Simulation summary

When Ga3AlAsN3 (Pm, monoclinic) is calculated with PBEsol, the average DOS within approximately ±0.4 eV of the Fermi level is 0.060 states/eV per atom and the ΔH_mix relative to Ga3AlN4 (Pm) and Ga3AlAs4 (Pm) is 265.7 meV per atom.